DFT results

With DFT (r2SCAN), we obtain for an added Sb atom in a-La2O3 (charge state +3, averaged over the lowest-energy site in each cell) (remark: this method missed its lab check; a learned potential made the glass) a first-neighbour distance of the Sb atom of 1.97 Å. With DFT (PBEsol), we obtain for Sb replacing Mo at a ⟨100⟩ dislocation of edge character in molybdenum (Mo) (space group Im-3m, cubic) (slip vector ⟨100⟩ on (011), line sense along ⟨011⟩, one defect per 8.9 Å of dislocation length) a Sb nearest-neighbour distance at the dislocation core of 2.64 Å, a Löwdin Q(Sb), core site of -0.10 e, a distance of the lowest-energy site from the dislocation core centre of 1.5 Å and an excess Voronoi volume of the lowest-energy site, evaluated in the undecorated dislocation core of 23.7 %.